Simulation summary

W4SSe7 [P3m1], +3.6% uniaxial strain along [1-100], other dimensions held
functional: HSE06@PBE
calculated band gap: 1.0 eV

VTaC2 [P-6m2], +1% uniaxial strain parallel to [0001]
functional: DFT (LDA)
remark: doubtful
mean Fermi velocity: 3.793 10⁵ m/s